bilayer of a-ZrO2 on top of a-SiO2, O atom (bonded to 3 Zr at 2.06 to 2.13 Å; 2.6 Å from the defect's centre; 2.1 Å into the amorphous ZrO2 from the interface) at interstitial H (charge -1; 0.4 Å into the amorphous SiO2 from the interface) in a stack
functional: PBEsol ΔSCF on HSE06 geometries
remark: atoms' shifts narrowly missed their lab check; one small model of the interface; includes a wider rearrangement of the stack
core-level O 1s binding-energy shift (relative to the mean line inside the amorphous ZrO2 without the defect): 0.05 eV
initial-state part of the O 1s shift (relative to the mean line inside the amorphous ZrO2 without the defect): -0.01 eV
final-state (screening) part of the O 1s shift (relative to the mean line inside the amorphous ZrO2 without the defect): 0.06 eV

amorphous Al2O3 on amorphous SiO2, O atom (bonded to 1 Si at 1.63 Å and 1 Al at 1.69 Å with an angle of 124°; 4.7 Å from the defect's centre; 0.8 Å into the amorphous SiO2 from the interface) at interstitial H (charge -1; 2.2 Å into the amorphous Al2O3 from the interface) in a stack
functional: HSE06 ΔSCF
remark: atoms' shifts narrowly missed their lab check; one small model of the interface; includes a wider rearrangement of the stack
core-level O 1s binding-energy shift (relative to the same atom without the defect): -0.56 eV

amorphous ternary oxide containing indium and gallium in a mole ratio of 2 to 1, O atom (neighbours In at 2.05 Å (which has 6 O), In at 2.12 Å (6 O), In at 2.17 Å (6 O), In at 2.65 Å (5 O); 2.75 Å from the defect) at an O vacancy (charge 0; the missing O was bonded to 2 In and 1 Ga; nearest metals In at 1.6 Å, Ga at 1.7 Å, In at 2.6 Å, In at 3.3 Å and In at 3.6 Å)
functional: HSE06 ΔSCF on r2SCAN geometries
remark: not checked against measurements; a learned potential made the glass
core-level O 1s binding-energy shift (relative to its element's mean in the defect-free film): -0.24 eV

amorphous ternary oxide containing gallium and zinc in a mole ratio of 5 to 1, O atom (neighbours Ga at 1.81 Å (which has 4 O), Ga at 1.93 Å (5 O), Zn at 1.97 Å (4 O); 2.85 Å from the defect) at an O vacancy (charge +2; the missing O was bonded to 2 Ga and 1 Zn; nearest metals Ga at 1.6 Å, Ga at 2.4 Å, Zn at 2.8 Å, Ga at 3.4 Å and Ga at 3.6 Å)
functional: r2SCAN ΔSCF
remark: not checked against measurements; a learned potential made the glass; without the cell's charged background, about 0.2 eV higher per unit of positive charge
core-level O 1s binding-energy shift (relative to its element's mean in the defect-free film): -0.04 eV

hydroxylated hexagonal La2O3(0001) (10.0 OH/nm²), surface O atom (bonded to 2 La, and to Hf of the adsorbate; accepting an H bond from O; 0.1 Å above the adsorbate-free surface's top heavy atom) beside the adsorbed product of the step O-H* + O-Hf(C5H5)(NMe2)2* → (O)2Hf(C5H5)(NMe2)* + HNMe2 (earlier: HfCp(NMe2)3 binds at O-H and loses NMe2 as HNMe2), coverage 0.83 per nm²
functional: HSE06 ΔSCF on r2SCAN+rVV10 geometries
remark: its lab check passed, but had no case like this; one of several forms of this termination; the surface is metastable, as it has a lower form; the substrate's O line converged slowly; the product may have lower forms; a little less sure, as it converged slowly
core-level O 1s binding-energy shift (relative to the substrate's own line): 1.05 eV

amorphous ternary oxide containing indium and zinc in a mole ratio of 5 to 1, O atom (neighbours Zn at 1.88 Å (which has 4 O), In at 2.03 Å (5 O), In at 2.08 Å (5 O); 2.62 Å from the defect) at an O vacancy holding one H (charge +1; as H on metal; the missing O was bonded to 3 In; nearest metals In at 2.0 Å, In at 2.3 Å, In at 2.3 Å, Zn at 3.0 Å and In at 3.4 Å)
functional: HSE06 ΔSCF on r2SCAN geometries
remark: not checked against measurements; a learned potential made the glass; without the cell's charged background, about 0.2 eV higher per unit of positive charge
core-level O 1s binding-energy shift (relative to its element's mean in the defect-free film): 0.05 eV

GeO2-covered Ge(001), O atom (bonded to 2 Ge at 1.77 to 1.83 Å with an angle of 134°; 2.8 Å from the defect's centre; 4.8 Å into the amorphous GeO2 from the interface) at an O vacancy (charge 0; 3.5 Å into the amorphous GeO2 from the interface) in a stack
functional: r2SCAN ΔSCF on HSE06 geometries
remark: atoms' shifts narrowly missed their lab check; one small model of the interface; without the defect, a final state kept from drawing electrons into an empty level; a final state kept from drawing electrons into an empty level
core-level O 1s binding-energy shift (relative to the same atom without the defect): -0.42 eV

amorphous SiO2 with 4.1 OH per nm², O atom (in BHO; bonded to H and B; accepting an H bond from O, donating an H bond to O) of the adsorbed product of the step O-H* + O-B(OH)2* → (O)2B(OH)* + H2O (earlier: BCl3 binds at O-H and loses Cl as HCl, then H2O replaces the grafted group's Cl with OH, releasing HCl (twice)), coverage 0.69 per nm²
functional: HSE06 ΔSCF on r2SCAN+rVV10 geometries
remark: not checked against measurements; one small patch, and a learned potential made the glass; the surface is metastable, as it has a lower form; the product may have lower forms
core-level O 1s binding-energy shift (relative to O bonded to 2 H in gaseous H2O): -1.04 eV

amorphous Ga-Zn oxide (Ga:Zn = 2:1), O atom (neighbours Ga at 1.84 Å (which has 4 O), Ga at 1.84 Å (4 O), Ga at 1.87 Å (4 O); 3.92 Å from the defect) at an O vacancy holding one H (charge +1; as H on metal; the missing O was bonded to 2 Ga and 1 Zn; nearest metals Ga at 1.8 Å, Zn at 2.1 Å, Ga at 2.7 Å, Ga at 3.6 Å and Ga at 3.6 Å)
functional: HSE06 ΔSCF on r2SCAN geometries
remark: not checked against measurements; a learned potential made the glass; without the cell's charged background, about 0.2 eV higher per unit of positive charge
core-level O 1s binding-energy shift (relative to its element's mean in the defect-free film): 0.84 eV

In-Ga-Zn oxide (amorphous, 1:4:1 metal atomic ratio), O atom (neighbours Ga at 1.90 Å (which has 4 O), Ga at 1.99 Å (5 O), In at 2.14 Å (6 O), In at 2.60 Å (5 O); 2.51 Å from the defect) at an O vacancy (charge 0; the missing O was bonded to 1 In and 2 Ga; nearest metals Ga at 1.3 Å, In at 1.9 Å, Ga at 2.0 Å, Zn at 3.3 Å and Ga at 3.4 Å)
functional: r2SCAN ΔSCF
remark: not checked against measurements; a learned potential made the glass
core-level O 1s binding-energy shift (relative to its element's mean in the defect-free film): -0.05 eV

hydroxyl-covered anatase TiO2(001) with a terminal OH density of 4.7 × 10¹⁴ cm⁻², O atom (in HI2OTi; bonded to H and Ti, and to Ti of the surface; donating an H bond to O) of the adsorbed product of the step O-TiI3* + H2O → O-TiI2(OH)* + HI (earlier: TiI4 binds at O-H and loses I as HI), coverage 0.78 per nm²
functional: r2SCAN ΔSCF on r2SCAN+rVV10 geometries
remark: not checked against measurements; the real surface's full reconstruction is left out; the product may have lower forms
core-level O 1s binding-energy shift (relative to O bonded to 2 H in gaseous H2O): -3.44 eV
initial-state part of the O 1s shift (relative to O bonded to 2 H in gaseous H2O): 0.69 eV
final-state (screening) part of the O 1s shift (relative to O bonded to 2 H in gaseous H2O): -4.13 eV

(001)-oriented monoclinic HfO2 on amorphous SiO2, O atom (bonded to 1 Si at 1.59 Å and 1 Hf at 1.99 Å with an angle of 141°; 4.6 Å from the defect's centre; 1.3 Å into the amorphous SiO2 from the interface) at an O vacancy (charge -1; spin moment 1 μB; 0.6 Å into the amorphous SiO2 from the interface) in a stack
functional: HSE06 ΔSCF
remark: atoms' shifts narrowly missed their lab check; one small model of the interface; the mean of any spin-split line; includes this model's interface dipole
core-level O 1s binding-energy shift (relative to the mean line inside the monoclinic HfO2 without the defect): -0.42 eV